First-principles data

According to r2SCAN, SrHfO3 [Cmcm] (+2% uniaxial strain along [100]) has an atomic volume of 21.2 Å³/atom.